Crystal; Space group; Case; Method; Remark; Result
monoclinic HfO2; P21/c; Mo on Hf's site, net spin 2 μB at charge -2 and 1 μB at charge -3; DD-r²SCAN; "one charge is never the lowest (negative U); from an extrapolated curve; such values missed their lab check"; "Franck–Condon relaxation energy in charge state -3 after a vertical transition from charge state -2 1.49 eV; HR factor, q = -3, starting at the q = -2 geometry 50"
beta-Si3N4; P63/m; Ge on N's site, on the N site with 3 Si neighbours at a mean 1.73 Å, net spin 0 μB at charge +1 and 1 μB at charge 0; HSE06; "one charge is never the lowest (negative U); such values missed their lab check"; "Franck–Condon relaxation energy in charge state +1 after a vertical transition from charge state 0 1.02 eV; HR factor, q = +1, starting at the q = 0 geometry 27; effective harmonic phonon energy of the q = +1 potential energy curve in the +1/0 configuration coordinate diagram 32 meV; Franck–Condon relaxation energy in charge state 0 after a vertical transition from charge state +1 1.38 eV; HR factor, q = 0, starting at the q = +1 geometry 50; effective harmonic phonon energy of the q = 0 potential energy curve in the +1/0 configuration coordinate diagram 24 meV"